DFT results

HSE predicts that an In DB (neighbors: 2 As, 1 O) near the Al2O3/InAs(001) interface (In-terminated InAs) (0.7 Å into the InAs from interface 2, the lower cation-terminated (001) face of InAs against Al2O3, total charge +1, reaction: In-H → bare In + H in a nearby bond) (remark: one path at one site in one model; the atom ends bonded to another, not bare; may include a change elsewhere in the stack; not checked against measurements) has a final-state energy vs. neutral passivated site plus a hole at EV of InAs of -0.41 eV.